Al2 C4 Ta5 Ti1 [P3m1, #156], Ga substituting for Al (next to 6 Al and 6 Ta), 1/8 substitution; PBEsol; substitutional energy: 0.0 eV
RuSnSe [P21/c]; MS1 (remark: doubtful: it includes the strain energy of another functional's geometry); enthalpy of formation: -0.2 eV/atom
Ge1 Sn1 [P-4m2, #115], Sb substituting for Sn (site 1 of 2), 1/16 substitution; r2SCAN (remark: doubtful); substitutional energy: 0.3 eV
Hf3 Ni1 Si3 [C2/m, #12], Co substituting for Ni, 1/6 substitution; PBEsol; near-Fermi-level density of states (DOS, window half-width ≈ 0.4 eV): 0.461 states/eV per atom
WAs2 (tungsten diarsenide) [C2/m, #12], (010) surface plane, 6.6 Å thick film; r2SCAN; specific surface energy: 1.4 J m⁻²
Sc2HfZr4Ti [P4/mmm], neutral He interstitial, 32-atom cell; BEEF-vdW; near-Fermi-level density of states (DOS, window half-width ≈ 0.4 eV): 1.421 states/eV per atom
Pd1 Ta2 Ti5 [Fmm2, #42], neutral O interstitial, supercell of 32 atoms; mBEEF; near-Fermi-level density of states (DOS, window half-width ≈ 0.4 eV): 1.210 states/eV per atom
Cs1 Li1 Mg1 S2 [I-4m2, #119], (100) surface plane, 6.2 Å thick film; HSEsol; E_vac − E_CBM: 2.5 eV
Ba2CaRuO6 [Fm-3m], (110) surface, 5.9 Å film; PBEsol (remark: not the ground state); net magnetization: 0.2 μB/atom
As1 Cr2 [P4/nmm, #129], (001) surface plane, 6.2 Å thick film; PET-OMat-S (machine-learned potential); specific surface energy: 1.0 J m⁻²
Co2 Ge2 Y1 [P4/nmm, #129], (100) surface plane, 4.0 Å thick film; LDA; theoretical band gap Eg: 0.0 eV
CaY2Pd [P4/mmm], (110) surface, 10.0 Å film; r2SCAN (remark: doubtful); near-Fermi-level density of states (DOS, window half-width ≈ 0.2 eV): 0.902 states/eV per atom